Computed values

## Hf4AuCu2Ga (R-3m)
MACE-MPA-0 (machine-learned potential) results
remark: without LO-TO splitting
highest Γ-point phonon frequency: 183 cm-1

## Ti$_5$NbFe$_6$ intermetallic (Immm)
SevenNet-l3i5 (machine-learned potential) results
remark: without LO-TO splitting
highest Γ-point phonon frequency: 272 cm-1

## K$_2$CaI$_4$ (potassium calcium iodide) (I4/mmm)
PET-MAD-S 1.6+D3(BJ) (machine-learned potential) results
remark: without LO-TO splitting
highest Γ-point phonon frequency: 212 cm-1

## SrCaZn4Al4N8 (P1)
SevenNet-0 (machine-learned potential) results
remark: without LO-TO splitting
highest Γ-point phonon frequency: 678 cm-1

## Ta$_2$P (tantalum phosphide) (Pnma)
PET-OMat-S (machine-learned potential) results
remark: without LO-TO splitting
highest Γ-point phonon frequency: 405 cm-1

## Ti$_5$Hf intermetallic (Amm2)
PET-OMat-S (machine-learned potential) results
remark: without LO-TO splitting
highest Γ-point phonon frequency: 234 cm-1

## TiVSi (titanium vanadium silicide) (P4/nmm)
HISS results
remark: without LO-TO splitting
highest Γ-point phonon frequency: 426 cm-1

## ordered In₀.₅Ga₀.₅Al₄As₂Bi₃ (Pm)
PET-MAD-S 1.6 (machine-learned potential) results
remark: without LO-TO splitting
highest Γ-point phonon frequency: 348 cm-1

## SrCaPd$_2$Cd$_4$Si$_2$ (C2)
PET-OMAD-S (machine-learned potential) results
remark: without LO-TO splitting
highest Γ-point phonon frequency: 303 cm-1

## CoNiPd4 (Amm2)
PET-OMat-S (machine-learned potential) results
remark: without LO-TO splitting
highest Γ-point phonon frequency: 231 cm-1

## C$_{20}$H$_{10}$N$_4$S$_2$ (P-1), under an applied pressure of 1 GPa
r2SCAN+D3(BJ) results
remark: without LO-TO splitting
highest Γ-point phonon frequency: 3268 cm-1

## TaCr2C2 (R-3m)
MACE-MPA-0 (machine-learned potential) results
remark: without LO-TO splitting
highest Γ-point phonon frequency: 616 cm-1

## BeZnTe$_2$ (beryllium zinc telluride) (P-4m2), -1.5% isotropic strain within the (001) plane
GGA-PBEsol results
remark: without LO-TO splitting
highest Γ-point phonon frequency: 484 cm-1

## Sc$_2$GeO$_5$ (C2/c), under uniaxial strain of +2% in the [010] direction
GGA-PBEsol results
remark: without LO-TO splitting
highest Γ-point phonon frequency: 810 cm-1

## Nb2CoNi3 (Cmmm)
PET-OMat-S (machine-learned potential) results
remark: without LO-TO splitting
highest Γ-point phonon frequency: 242 cm-1

## magnesium metaborate (I4/m)
SevenNet-l3i5 (machine-learned potential) results
remark: without LO-TO splitting
highest Γ-point phonon frequency: 1060 cm-1

## SnGeSi$_4$N$_8$ (I-4)
GGA-PBEsol results
remark: without LO-TO splitting
highest Γ-point phonon frequency: 950 cm-1

## AuAlO$_2$ (gold aluminum oxide) (I-42d)
MACE-MPA-0 (machine-learned potential) results
remark: without LO-TO splitting
highest Γ-point phonon frequency: 785 cm-1

## Sc4As2SbSe (P2/m)
PET-OMat-S (machine-learned potential) results
remark: without LO-TO splitting
highest Γ-point phonon frequency: 260 cm-1

## hcp ruthenium metal (P6$_3$/mmc)
GFN1-xTB (tight binding) results
remark: without LO-TO splitting
highest Γ-point phonon frequency: 198 cm-1

## BiVF$_6$ (bismuth vanadium fluoride) (Fm-3m)
PET-OMat-S (machine-learned potential) results
remark: without LO-TO splitting
highest Γ-point phonon frequency: 597 cm-1

## AgGa$_4$AlSe$_8$ (silver gallium aluminum selenide) (P-42m)
GGA-PBEsol results
remark: without LO-TO splitting
highest Γ-point phonon frequency: 357 cm-1

## UAsTe (P4/nmm), (001)-plane biaxial strain: +4.5%, cell clamped out of plane
r²SCAN results
remark: doubtful; without LO-TO splitting
highest Γ-point phonon frequency: 161 cm-1

## CoAlF₆ (No. 148)
PET-OMat-S (machine-learned potential) results
remark: without LO-TO splitting
highest Γ-point phonon frequency: 628 cm-1

## Ba$_2$Ir$_4$In$_3$Ga intermetallic (P-4m2)
PET-OMat-S (machine-learned potential) results
remark: without LO-TO splitting
highest Γ-point phonon frequency: 184 cm-1

## DyNi₂Pb (No. 225)
MACE-MPA-0 (machine-learned potential) results
remark: without LO-TO splitting
highest Γ-point phonon frequency: 133 cm-1

## CaLaRu$_4$Ge$_4$ (calcium lanthanum ruthenium germanide) (P4/mmm)
r²SCAN results
remark: without LO-TO splitting
highest Γ-point phonon frequency: 287 cm-1

## Ca$_2$Pb$_4$Se$_3$S$_3$ (P2/m)
DFT-LDA results
remark: without LO-TO splitting
highest Γ-point phonon frequency: 244 cm-1

## Mg2GeS4 (Fd-3m)
SevenNet-0 (machine-learned potential) results
remark: without LO-TO splitting
highest Γ-point phonon frequency: 347 cm-1

## LaCu5 (F-43m)
PET-MAD-S 1.6 (machine-learned potential) results
remark: without LO-TO splitting
highest Γ-point phonon frequency: 261 cm-1

## Hg$_4$SeS$_3$ (Cmmm)
SevenNet-0 (machine-learned potential) results
remark: without LO-TO splitting
highest Γ-point phonon frequency: 193 cm-1

## tantalum dioxide (I4$_1$/a), sheared by +1.5% between the [110] and [001] axes
GGA-PBEsol results
remark: without LO-TO splitting
highest Γ-point phonon frequency: 768 cm-1